Simulation summary

InAgAu2Sb [#156] / r2SCAN / density of states N(E) averaged over approximately E_F ± 0.2 eV 0.351 states/eV per atom